When adsorbed CH₂OH on Al/Sc-terminated Al₃Sc(111) is calculated with r2SCAN+rVV10//rev-vdW-DF2 (remark: the same calculation in rev-vdW-DF2 missed its lab check), the formation energy (against CH4(g), H2O(g) and H2(g)) is 0.90 eV.
We ran DD-PBE0 on interstitial N₂ in low-density a-InGaZnO₄ (5.24 g/cm³) (adjacent to a void, where the 0 charge state is an intact N₂ molecule with one N coordinated to no cation and the other to In at 2.61 Å, EF at the conduction band edge, with respect to gaseous N₂) (remark: a learned potential made the glass; not checked against measurements; without dispersion; one site in one model) and found that its formation energy (charge 0) is 0.18 eV.
When CH3CH2CH2CH adsorbed on Si-terminated ZrSi2(021) (axes c < a < b) is calculated with RPBE//rev-vdW-DF2 (remark: the same calculation in rev-vdW-DF2 missed its lab check), the formation energy (against CH4(g) and H2(g)) is 3.51 eV.
We ran RPBE//rev-vdW-DF2 on CH₃N/Ru(101̄1) (remark: the same calculation in rev-vdW-DF2 missed its lab check) and found that its formation energy (against CH4(g), NH3(g) and H2(g)) is 0.49 eV.